With r²SCAN+rVV10, we obtain for C12H12N10NiO4S2 (P-1) a mean Bader effective charge Q_B of Ni of 1.36 e, a mean Bader effective charge Q_B of C of 0.85 e, a mean Bader effective charge Q_B of O of -1.24 e, a mean Bader effective charge Q_B of N of -1.15 e, a mean Bader effective charge Q_B of H of 0.38 e and a mean Bader effective charge Q_B of S of 0.17 e.